DFT results

SrCaTi2F12 in R-3m | optB88-vdW (remark: doubtful: it includes the strain energy of another functional's geometry) | alloy formation enthalpy from the R$\bar{3}$m parent compounds SrTiF$_{6}$ and CaTiF$_{6}$ -1.821 meV/atom